Simulation summary

* Ca₂AtBr₃ (space group R3̄m, no. 166): r²SCAN+rVV10 shifted to the HSE06 gap ordinary refractive index at 589 nm 1.89, refractive index along the c axis at 589 nm 1.88
* NpO2Cl (space group P21/m): r²SCAN+rVV10 shifted to the HSE06 gap refractive index at 589 nm nearly normal to the ab plane 2.16, n(589 nm) at 5° from the a axis 2.31, real part of the refractive index for E ∥ b at 589 nm 2.39
* Rb2Ga2O(PO4)2 (space group P-1): r²SCAN shifted to the HSE06 gap n(589 nm) at 21° from the a axis 1.57, refractive index for 589 nm light polarised at an angle of 25° to the b-axis 1.58, n (λ = 589 nm, E at 53° to c) 1.59
* Na₄PuO₄(OH)₃·2H₂O (space group P1̄, no. 2): r²SCAN shifted to the HSE06 gap n (λ = 589 nm, E at 27° to c) 1.61, refractive index for 589 nm light polarised at an angle of 62° to the b-axis 1.78, n(589 nm) at 31° from the a axis 1.80
* NaCuBr₄ (space group P2₁/c, no. 14): r²SCAN+rVV10 shifted to the HSE06 gap n(589 nm) at 30° from the a axis 2.07, real part of the refractive index for E ∥ b at 589 nm 2.11, n (λ = 589 nm, E at 59° to c) 2.93
* SrCaAsI (space group R3m, no. 160): r²SCAN+rVV10 shifted to the HSE06 gap ordinary refractive index at 589 nm 2.65, refractive index along the c axis at 589 nm 2.58
* Cu₂FeInSe₄ (space group I4̄2m, no. 121): r²SCAN shifted to the HSE06 gap ordinary refractive index at 589 nm 4.58, refractive index along the c axis at 589 nm 4.74
* C2H6ClN5 (space group P212121): r²SCAN+rVV10 shifted to the HSE06 gap na(589 nm) 1.75, real part of the refractive index for E ∥ b at 589 nm 1.89, refractive index along the c axis at 589 nm 1.63
* Cs₂CaCdI₆ (space group P3̄m1, no. 164): r²SCAN+rVV10 shifted to the HSE06 gap ordinary refractive index at 589 nm 2.03, refractive index along the c axis at 589 nm 2.00
* Tl2Mn(SO4)2·6H2O (space group P21/c): r²SCAN+U+rVV10 shifted to the HSE06 gap n(589 nm) at 51° from the a axis 1.66, real part of the refractive index for E ∥ b at 589 nm 1.67, n (λ = 589 nm, E at 35° to c) 1.67; vs measured: refractive index = 1.5954 (single crystal, at 670.8 nm, middle principal value)
* AgCdInF₆ (space group P4₂nm, no. 102): r²SCAN shifted to the HSE06 gap ordinary refractive index at 589 nm 1.55, refractive index along the c axis at 589 nm 1.56
* FrHo₅S₈ (space group C2/m, no. 12): r²SCAN+rVV10 shifted to the HSE06 gap n (λ = 589 nm, E at 18° to c) 2.34, n(589 nm) at 32° from the a axis 2.41, real part of the refractive index for E ∥ b at 589 nm 2.46
* CaY₂RhO₆ (space group P2₁/c, no. 14): r²SCAN shifted to the HSE06 gap refractive index n for 589 nm light polarised nearly normal to the b–c plane 1.50, n (λ = 589 nm, E at 5° to c) 1.71, real part of the refractive index for E ∥ b at 589 nm 2.13
* TlAgTeCl6 (space group P312): r²SCAN+rVV10 shifted to the HSE06 gap ordinary refractive index at 589 nm 2.24, refractive index along the c axis at 589 nm 2.21
* C₉H₁₈S₂Te (space group P2₁, no. 4): r²SCAN+rVV10 shifted to the HSE06 gap real part of the refractive index for E ∥ b at 589 nm 1.81, n(589 nm) at 19° from the a axis 1.85, n (λ = 589 nm, E at 14° to c) 1.88
* LaNiI (space group P-3m1): r²SCAN+rVV10 shifted to the HSE06 gap ordinary refractive index at 589 nm 1.86, refractive index along the c axis at 589 nm 3.48
* Rb₃Ta(O₂)₄ (space group I4̄2m, no. 121): r²SCAN shifted to the HSE06 gap ordinary refractive index at 589 nm 1.65, refractive index along the c axis at 589 nm 1.74
* FrRbSb3 (space group Fmmm): r²SCAN+rVV10 shifted to the HSE06 gap na(589 nm) 3.46, real part of the refractive index for E ∥ b at 589 nm 2.30, refractive index along the c axis at 589 nm 2.73
* C₂₂H₃₄Co₂N₂O₂₀ (space group P1̄, no. 2): r²SCAN+rVV10 shifted to the HSE06 gap n(589 nm) at 27° from the a axis 1.49, n (λ = 589 nm, E at 50° to c) 1.75, refractive index for 589 nm light polarised at an angle of 29° to the b-axis 1.76
* LiNbI₆ (space group C2/m, no. 12): r²SCAN+rVV10 shifted to the HSE06 gap n(589 nm) at 25° from the a axis 2.46, real part of the refractive index for E ∥ b at 589 nm 2.96, n (λ = 589 nm, E at 46° to c) 3.38
* CsPd₂Cl₅ (space group Pnma, no. 62): r²SCAN+rVV10 shifted to the HSE06 gap na(589 nm) 2.17, real part of the refractive index for E ∥ b at 589 nm 2.15, refractive index along the c axis at 589 nm 2.04
* ordered Rb₁.₅Li₀.₅TcO₄ (space group P3̄m1, no. 164): r²SCAN shifted to the HSE06 gap ordinary refractive index at 589 nm 1.25, refractive index along the c axis at 589 nm 1.75
* CsCuTe (space group C2/m, no. 12): r²SCAN+rVV10 shifted to the HSE06 gap n (λ = 589 nm, E at 33° to c) 2.22, n(589 nm) at 46° from the a axis 2.73, real part of the refractive index for E ∥ b at 589 nm 2.85
* C₃₂H₃₂CuN₂O₁₀ (space group P1̄, no. 2): r²SCAN+rVV10 shifted to the HSE06 gap refractive index at 589 nm nearly normal to the ab plane 1.62, n(589 nm) at 38° from the a axis 1.74, refractive index for 589 nm light polarised at an angle of 27° to the b-axis 2.00
* BaSr2F7 (space group C2/m): r²SCAN shifted to the HSE06 gap n(589 nm) at 44° from the a axis 1.46, real part of the refractive index for E ∥ b at 589 nm 1.47, n (λ = 589 nm, E at 42° to c) 2.34
* Cu2FeGeSe4 (space group I-42m): r²SCAN shifted to the HSE06 gap ordinary refractive index at 589 nm 3.69, refractive index along the c axis at 589 nm 3.67
* RbK₂US₄ (space group P2/m, no. 10): r²SCAN+rVV10 shifted to the HSE06 gap n(589 nm) at 54° from the a axis 2.04, real part of the refractive index for E ∥ b at 589 nm 2.25, n (λ = 589 nm, E at 34° to c) 2.34
* HfSe₂ (space group R3̄m, no. 166): r²SCAN+rVV10 shifted to the HSE06 gap ordinary refractive index at 589 nm 4.09, refractive index along the c axis at 589 nm 2.97; vs measured: HfSe2 (P-3m1): refractive index = 2.84 (at 589 nm, only one index listed)
* guyanaite (CrO(OH)) (space group Pmn2₁, no. 31): r²SCAN+U shifted to the HSE06 gap na(589 nm) 2.12, real part of the refractive index for E ∥ b at 589 nm 2.13, refractive index along the c axis at 589 nm 2.13; vs measured: CrO(OH) (phase not stated): refractive index = 2.155 (at 589 nm, in the basal plane), refractive index = 1.975 (at 589 nm, along c)
* Eu₂InSbO₇ (space group Imma, no. 74): r²SCAN shifted to the HSE06 gap na(589 nm) 2.08, real part of the refractive index for E ∥ b at 589 nm 2.07, refractive index along the c axis at 589 nm 2.08
* HgSb2F12 (space group P-1): r²SCAN+rVV10 shifted to the HSE06 gap n (λ = 589 nm, E at 44° to c) 1.53, refractive index for 589 nm light polarised at an angle of 39° to the b-axis 1.53, n(589 nm) at 45° from the a axis 1.54
* ZnNi₄O₅ (space group Immm, no. 71): r²SCAN+U shifted to the HSE06 gap na(589 nm) 2.22, real part of the refractive index for E ∥ b at 589 nm 2.24, refractive index along the c axis at 589 nm 2.23